Computed values

3C-SiC (F-43m) containing 1.5×10²¹ cm⁻³ of substitutional Tl_C (3.12% of the C sublattice) (periodic charge-neutral doping, pristine r2SCAN lattice constants, SOC not included) was studied in r²SCAN (remark: not checked against measurements), where its doping-induced shift of the lowest level of the split valence band edge (majority spin) equals -0.291 eV, its spectral weight of the lowest component of the split valence band maximum in the majority-spin channel equals 80 %, its doping-induced shift of the second-lowest level of the split valence band edge (majority spin) equals 1.637 eV and its share of the valence-band-edge spectral weight in its second-lowest split component (majority spin) equals 15 %.

Within LAK on r2SCAN geometries, InGaZnO4 (R3m) containing 1.4×10²¹ cm⁻³ of S_O defects (2.78% of O sites) (Ga, Zn in separate layers, ordered array of neutral dopants, site adjacent to 1 Ga and 3 Zn atoms, undoped-host r2SCAN cell, site point group Cs, SOC off) (remark: not checked against measurements; another form is close in energy, and other methods may prefer it) is found to have a shift caused by doping in the lowest of the levels split from the top of the valence band of -0.311 eV, a weight of the lowest split VBM level in the spectral function of 29 %, a doping shift ΔE_v of the second-lowest-energy component of the split VB edge of 0.228 eV and a spectral weight (SW) of the second lowest of the levels split from the top of the valence band of 60 %.

Within r²SCAN, cubic SrTiO3 (Pm-3m) with Cl on 2.08% of the O sites (1.0×10²¹ cm⁻³) (periodic array of neutral dopants, at the undoped r2SCAN lattice, no spin-orbit coupling) (remark: not checked against measurements; forms that distort the whole host were lower) is found to have a shift caused by doping in the lowest of the levels split from the top of the valence band of -0.081 eV, a weight of the lowest split VBM level in the spectral function of 63 %, a doping shift ΔE_v of the second-lowest-energy component of the split VB edge of 0.006 eV and a spectral weight (SW) of the second lowest of the levels split from the top of the valence band of 33 %.

Within TASK on r2SCAN geometries, 3C-SiC (F-43m) containing 1.5×10²¹ cm⁻³ of substitutional Be_C (3.12% of the C sublattice) (non-SOC calculation, ordered array of charge-neutral dopants, undoped r2SCAN cell parameters, dopant point group -42m) (remark: not checked against measurements; another form is close in energy, and other methods may prefer it; the valence band edge is ill-defined) is found to have a doping-induced shift of the lowest level of the split valence band edge (majority spin) of -0.336 eV, a spectral weight of the lowest component of the split valence band maximum in the majority-spin channel of 61 %, a doping-induced shift of the second-lowest level of the split valence band edge (majority spin) of 0.755 eV, a share of the valence-band-edge spectral weight in its second-lowest split component (majority spin) of 13 %, a shift on doping of the third-lowest level into which the valence band edge splits, majority spin of 0.834 eV and a SW of the third-lowest valence-band-edge sublevel, majority spin of 24 %.